Calculated properties

According to DFT-PBE, ordered Ge₀.₆₂₅Si₀.₃₇₅ in Cm, no. 8 (uniaxial strain ε = -3% along [010]) has a maximum first-shell bond length around silicon of 2.454 angstrom.
At the DFT-PBE level, ordered Sn₀.₁₂₅Si₀.₈₇₅ in Pm, no. 6 (+0.75% (100) biaxial strain) shows a maximum first-shell bond length around silicon of 2.596 angstrom and a (100) out-of-plane strain of -0.236 %.